First-principles data

DFT (r2SCAN) run on Ta3NbAu2 [Fmm2] finished: mean separation ⟨d⟩ between tantalum and its 5 closest neighbors = 2.786 angstrom